First-principles data

ZrN (Fm-3m, no. 225), yttrium at the zirconium position (Y_Zr), rich limits set by the pure elements or spontaneous vacancies, ignoring other compounds | RPBE on r2SCAN geometries (remark: not checked against measurements) | solution energy of Y under Zr-rich conditions, relative to bulk Y: -0.31 eV | solution energy of Y under N-rich conditions, relative to bulk Y: -2.28 eV
a-GeSe2, one H2 molecule, at one cell's lowest site, centred 3.56 Å from the nearest atom of the undisturbed glass, closest contact H to Se 3.33 Å | PBE0-D3(BJ) on r2SCAN+rVV10 geometries (remark: not checked against measurements; a learned potential made the glass) | E_sol (vs. free gas, < 0 if bound): -0.16 eV
platinum interstitial in amorphous MoN, relaxed from the largest voids, mean over sites | DFT-r2SCAN (remark: not checked against measurements; a learned potential made the glass; an estimate, as the glass settled further at some sites) | dissolution energy relative to bulk Pt: 0.70 eV
TaN (P-62m, no. 189), I bound to the N vacancy, I next to 5 Ta and 6 N, including the vacancy's formation, I taken from I2 gas, removed N referred to the pure element | r2SCAN+rVV10 on rescaled r2SCAN geometries (remark: not checked against measurements; the small cell strains the trapped impurity, raising its energy) | heat of solution without zero-point correction: 12.95 eV | ZPE-corrected solution energy (ZPE from r2SCAN): 12.99 eV
an extra In atom in amorphous SiOₓ with x = 1.75, charge +3, Fermi level at mid-gap, mean over cells' lowest sites | PBEsol on r2SCAN geometries (remark: not checked against measurements; the glass is a bond-switching model) | dissolution energy relative to bulk In: 5.77 eV | dissolution energy with respect to a free In atom: 3.05 eV
Ni3Si (Pm-3m, no. 221), chlorine interstitial defect (Cl_i), most stable site, Cl taken from Cl2 gas | RPBE on rescaled r2SCAN geometries (remark: not checked against measurements; the small cell strains the interstitial, raising its energy) | heat of solution without zero-point correction: 6.15 eV | ZPE-corrected solution energy (ZPE from r2SCAN): 6.19 eV
NbC (Fm-3m, no. 225), osmium interstitial defect (Os_i) | PBEsol on r2SCAN geometries (remark: not checked against measurements; the ideal crystal is unstable in this method) | dissolution energy of Os, referenced to bulk Os: 9.12 eV
Ti2N (P4_2/mnm, no. 136), bromine interstitial defect (Br_i), most stable site, Br taken from HBr with release of H2 | RPBE on rescaled r2SCAN geometries (remark: not checked against measurements) | heat of solution without zero-point correction: 4.75 eV | ZPE-corrected solution energy (ZPE from r2SCAN): 4.77 eV
TiRu (Pm-3m, no. 221), palladium at the titanium position (Pd_Ti), rich limits set by the pure elements or spontaneous vacancies, ignoring other compounds | DFT-r2SCAN (remark: not checked against measurements; may not be converged with the cell's size) | solution energy of Pd under Ru-rich conditions, relative to bulk Pd: 0.75 eV | solution energy of Pd under Ti-rich conditions, relative to bulk Pd: 2.44 eV
NbAl3 (I4/mmm), W on Al's site, the lowest of the inequivalent sites | RPBE on r2SCAN geometries (remark: not checked against measurements) | W impurity formation energy, referenced to bulk W and bulk Al: 2.21 eV
TaC (Fm-3m, no. 225), calcium at the tantalum position (Ca_Ta) | optB86b-vdW on r2SCAN geometries (remark: not checked against measurements) | Ca impurity formation energy, referenced to bulk Ca and bulk Ta: 1.58 eV
one Y interstitial in FSG (SiOF) with 7% F, charge 0, mean over cells' lowest sites | DFT-r2SCAN (remark: not checked against measurements; the glass is a bond-switching model; charge or spin leaves the guest in some cells) | dissolution energy relative to bulk Y: 0.53 eV | dissolution energy with respect to a free Y atom: -3.59 eV
TiSi2 (Cmcm), Al on Ti's site, rich limits set by the pure elements or spontaneous vacancies, ignoring other compounds | RPBE on r2SCAN geometries (remark: not checked against measurements) | solution energy of Al under Ti-rich conditions, relative to bulk Al: 3.27 eV | solution energy of Al under Si-rich conditions, relative to bulk Al: 1.89 eV
AlMo3 (Pm-3n, no. 223), sodium at the aluminum position (Na_Al), rich limits set by the pure elements or spontaneous vacancies, ignoring other compounds | PBEsol on r2SCAN geometries (remark: not checked against measurements) | solution energy of Na under Mo-rich conditions, relative to bulk Na: 3.65 eV | solution energy of Na under Al-rich conditions, relative to bulk Na: 4.61 eV
TiB2 (P6/mmm, no. 191), N bound to the Ti vacancy, N next to 2 B, including the vacancy's formation, N taken from NH3 with release of H2, removed Ti referred to the pure element | r2SCAN+rVV10 on rescaled r2SCAN geometries (remark: not checked against measurements) | heat of solution without zero-point correction: 8.97 eV | ZPE-corrected solution energy (ZPE from r2SCAN): 8.54 eV
RhSi (Pnma, no. 62), titanium at the silicon position (Ti_Si) | RPBE on r2SCAN geometries (remark: not checked against measurements) | Ti impurity formation energy, referenced to bulk Ti and bulk Si: 0.98 eV
Nb2N (P-31m, no. 162), O bound to the N vacancy, the lowest of the inequivalent N sites, O next to 6 Nb, including the vacancy's formation, O taken from O2 gas, removed N referred to the pure element | r2SCAN+rVV10 on rescaled r2SCAN geometries (remark: not checked against measurements) | heat of solution without zero-point correction: -0.73 eV | ZPE-corrected solution energy (ZPE from r2SCAN): -0.70 eV
HfN (Fm-3m, no. 225), osmium at the hafnium position (Os_Hf), rich limits set by the pure elements or spontaneous vacancies, ignoring other compounds | DFT-r2SCAN (remark: not checked against measurements) | solution energy of Os under Hf-rich conditions, relative to bulk Os: 5.00 eV | solution energy of Os under N-rich conditions, relative to bulk Os: 4.12 eV
WC (P-6m2, no. 187), iron interstitial defect (Fe_i) | RPBE on r2SCAN geometries (remark: not checked against measurements) | dissolution energy of Fe, referenced to bulk Fe: 6.00 eV
TiCo (Pm-3m, no. 221), carbon interstitial defect (C_i), most stable site, C next to 2 Co and 4 Ti, C taken from diamond | r2SCAN+rVV10 on rescaled r2SCAN geometries (remark: not checked against measurements; run without spin, though r2SCAN and PBEsol would make the crystal ferromagnetic) | heat of solution without zero-point correction: -1.16 eV
sp²-bonded amorphous BN with a single Ge interstitial, charge 0, mean over cells' lowest sites | DD-PBE0 on r2SCAN geometries (remark: not checked against measurements; the glass is a bond-switching model; the guest binds to a flaw of the glass in some cells; the glass settled further in some cells) | dissolution energy with respect to a free Ge atom: -4.08 eV
WN (Pm-3m, no. 221), S bound to the N vacancy, S next to 4 W and 8 N, including the vacancy's formation, S taken from S2 gas, removed N referred to the pure element | DFT-r2SCAN (remark: not checked against measurements) | heat of solution without zero-point correction: 1.95 eV | zero-point-corrected energy of solution ΔE_sol: 2.01 eV
ZrB2 (P6/mmm), Au on Zr's site, rich limits set by the pure elements or spontaneous vacancies, ignoring other compounds | PBEsol on r2SCAN geometries (remark: not checked against measurements; may not be converged with the cell's size) | solution energy of Au under Zr-rich conditions, relative to bulk Au: 6.61 eV | solution energy of Au under B-rich conditions, relative to bulk Au: 3.36 eV
tungsten interstitial in amorphous GeSe, charge +3, Fermi level at mid-gap, mean over cells' lowest sites | PBEsol on r2SCAN geometries (remark: not checked against measurements; a learned potential made the glass) | dissolution energy relative to bulk W: 1.59 eV | dissolution energy with respect to a free W atom: -7.56 eV